Calculated properties

We ran PBEsol on NdPd2Sn2 in I4/mmm (-1% uniaxial strain along [100]) and found that its largest on-site spin moment is 3.180 Bohr magnetons, its energy relative to the unstrained structure is -0.194 meV per atom and its σ_uniaxial (tensile > 0) is -0.569 GPa.
We ran PBEsol on Pt3Fe3V2 in Pmmm (remark: doubtful) and found that its average volume per atom is 13.0 A^3/atom.
We ran RS-DDH on TlNiAlF6 in P312 and found that its net magnetic moment μ is 0.22 μ_B/atom.
We ran HISS+SOC on Pd4MgO8 in R-3m (remark: doubtful) and found that its calculated bandgap energy is 1.85 eV.
When Pb4Ni3Pt2 in P3m1 is calculated with MACE-MPA-0 (machine-learned potential), the average volume per atom is 19.7 A^3/atom.
We ran PET-OMat-S (machine-learned potential) on ordered Hf0.8Zr0.2Ni in P4/mmm and found that its isotropic shear modulus μ (Hill approximation) is 30.60 GPa, its VRH Young's modulus is 85.61 GPa, its elastic stiffness constant C11 is 172.6 GPa, its elastic stiffness constant C12 is 128.0 GPa, its elastic stiffness constant C13 is 123.6 GPa and its elastic stiffness constant C33 is 176.4 GPa.
We ran r2SCAN on Zr3Hf2N4 in P-3m1 (P = 6 GPa) and found that its calculated bandgap energy is 0.00 eV.
When Cd7Se3Te4 in R3m is calculated with HSE06, the calculated lowest direct bandgap is 0.996 eV.
We ran LDA on LaRuPbSi in P21/m (+2% uniaxial strain along [010]) and found that its electronic density of states near the Fermi level (within about 0.2 eV) is 0.424 states/eV per atom.
When ilmenite-type lithium metaniobate in R-3 is calculated with PBEsol, the B0 is 89 GPa. As measured, LiNbO3 (trigonal, R3c) has a bulk modulus of 114.9 GPa (single crystal, 293 K, Hill average of single-crystal constants, adiabatic, resonance).
When AgK4RbAs2 in R-3m is calculated with r2SCAN, the formation enthalpy is -0.48 eV/atom.
When InCs2Br5 in P4/mmm (constrained to the Cs2InCl5 lattice) is calculated with r2SCAN+SOC, the conduction-band effective mass is 0.43 mₑ.
When titanium(III) nitride in P-6m2 is calculated with HSE06, the calculated bandgap energy is 0.00 eV. When TiN (phase not stated) is measured, the band gap is 0 eV (metallic, no gap).
We ran rMS-RPBEl on ordered Mo0.75W0.25Se2 in P-6m2 (remark: doubtful: it includes the strain energy of another functional's geometry) and found that its formation enthalpy is -0.54 eV/atom.
When HP1-SiS2 in P21/c (+1.2% shear strain between [010] and [100]) is calculated with evGW0@r2SCAN, the calculated bandgap energy is 5.17 eV.
When trinickel tetraselenide in R-3m is calculated with rev-vdW-DF2, the formation enthalpy is -0.26 eV/atom.